monoclinic lutetium niobate (space group P2/c), (001) slab, film thickness 10.5 Å
functional: AM05
valence band maximum below the vacuum level: 7.15 eV

Mg2SnSiN4 (space group Pc)
functional: DFT (PBEsol)
effective mass of electrons: 0.26 m₀

trigonal GeSi₅C₆ (space group P3m1), neutral Si monovacancy (site 3 of 5), 48-atom supercell, referenced to the pure elements
functional: DFT (PBEsol)
E_f: 7.29 eV

Nb₂SC MAX phase (space group P6₃/mmc), (11-20) slab, film thickness 4.9 Å
functional: DFT (PBE)
work function: 3.96 eV

tetragonal Fe₃CoNi₂ (space group P4/mmm), biaxially strained by +1% in the (001) plane
functional: DFT (PBE)
unit cell dimension a: 2.542 Å
c: 10.57 Å

trigonal silver subfluoride (space group P-3m1), F-site B, substituted fraction x = 1/9
functional: SevenNet-0 (machine-learned potential)
substitutional energy: 5.00 eV

monoclinic Hf₂ZrS₃Se₃ (space group Cm), isolated sheet, 3 monolayers
functional: PBE+D3(BJ)
average distance from each atom to its closest neighbor: 2.579 Å
thickness excluding van der Waals radii: 15.16 Å
average interlayer spacing: 5.956 Å

rhombohedral ordered SnS₀.₅Te₀.₅ (space group R-3m), (11-20) slab, film thickness 4.3 Å
functional: optB88-vdW
valence band maximum below the vacuum level: 4.84 eV

rhombohedral ordered Ga₀.₅Al₀.₅P₀.₅Sb₀.₅ (space group R3m), (11-20) slab, film thickness 4.1 Å
functional: DFT (PBEsol)
EA: 3.79 eV

CsCl-type RuSi (space group Pm-3m)
functional: DFT (PBE)
unit cell dimension a: 2.935 Å
ρ: 8.479 g/cm³
average distance from each atom to its closest neighbor: 2.542 Å
shortest nearest-neighbor distance: 2.542 Å
measured: a = 2.9 Å (α, CsCl type), density = 8.5 g/cm³ (β, B2)

2H-AuAlO₂ (space group P6₃/mmc), neutral H interstitial defect, 32-atom supercell, referenced to the pure elements
functional: DFT (PBEsol)
E_f: 1.06 eV

cubic TaTi₃ (space group Fm-3m)
functional: DFT (PBE)
magnetization M: 0.30 μ_B/atom

GaAlNP (space group P3m1), (11-20) surface, 5.3 Å film
functional: hybrid DFT (HSE06)
EA: 3.95 eV

rhombohedral SnAsSe₃ (space group R-3), isolated sheet, 1-layer-thick film
functional: HSE06@PBE
valence band maximum below the vacuum level: 5.55 eV

ZnSiN2 (space group R3m), C substituting for N (next to 1 Si), 1 in 14
functional: DFT (PBE)
substitutional energy: 3.19 eV

orthorhombic Ba₂SrHf₃O₉ (space group Cmmm)
functional: DFT (r2SCAN)
unit cell dimension a: 5.864 Å
lattice constant b: 17.57 Å
c: 4.144 Å

orthorhombic W₂MoGe₂Si₄ (space group Fmm2), (100) slab, film thickness 9.2 Å
functional: PET-OMAD-S (machine-learned potential)
specific surface energy: 1.98 J/m^2

hexagonal CaGa₂ (space group P6₃/mmc), (10-10) slab, film thickness 3.8 Å
functional: DFT (r2SCAN)
average DOS within approximately ±0.2 eV of the Fermi level: 0.600 states/eV per atom

orthorhombic CuNi₃Sn₂ (space group Immm)
functional: DFT (PBE)
formation energy from the elements: -0.12 eV/atom

TiNiGe2 (space group Pmn21)
functional: DFT (PBEsol)
remark: doubtful: it includes the strain energy of another functional's geometry
formation energy from the elements: -0.39 eV/atom

monoclinic InVC₂ (space group Cm), In-site Hf, 11.1% Hf-doped, at a (11-20) biaxial strain of +1.5% (ordered structure's axes)
functional: DFT (PBEsol)
calculated width of the largest electronic gap close to E_F: 0.659 eV
calculated E_gap (HOMO-LUMO): 0.000 eV

Al3InP2As2 (space group Pm)
functional: DFT (PBE)
volume: 23.5 Å³ per atom

orthorhombic dicobalt phosphide (space group Pnma), (010) slab, film thickness 5.2 Å
functional: MACE-MPA-0 (machine-learned potential)
specific surface energy: 2.06 J/m^2

hexagonal In₂Bi (space group P-6m2), neutral In monovacancy (11-fold site), supercell size: 27 atoms, chemical potential limit: Bi-rich
functional: SevenNet-l3i5 (machine-learned potential)
E_f: 0.36 eV

trigonal WTaSeTe₃ (space group P3m1), W-site vanadium, substituted fraction x = 1/4
functional: rev-vdW-DF2
substitutional energy: -0.67 eV

SnSi (space group Imm2)
functional: GFN1-xTB (tight binding)
bulk modulus K: 62 GPa

monoclinic ordered Si₁.₅Ge₁.₅N₄ (space group Pm), neutral Si monovacancy (site 3 of 3), 28-atom supercell, referenced to the pure elements
functional: DFT (PBE)
E_f: 11.10 eV

orthorhombic Mo₃VS₈ (space group Pmm2)
functional: PBE+D3(BJ)
volume: 17.0 Å³ per atom

monoclinic YSc₄AlN₆ (space group C2/m)
functional: PET-MAD-S 1.6 (machine-learned potential)
transverse elastic wave velocity in the polycrystal: 5.590 km s⁻¹
θ_D from elastic constants: 815.4 K

SnPtS₂TeSe, isolated sheet
functional: LAK
EA: 4.54 eV

monoclinic magnesium metavanadate (space group C2/m), neutral Mg-on-vanadium antisite, 27-atom supercell, referenced to the pure elements
functional: DFT (LDA)
remark: doubtful: it includes the strain energy of another functional's geometry
E_f: 5.42 eV

monoclinic TiV₃O₈ (space group P2/m)
functional: DFT (PBEsol)
unit cell dimension a: 4.550 Å
lattice constant b: 2.840 Å
c: 9.119 Å
angle between the a and c axes of the conventional cell: 90.33 deg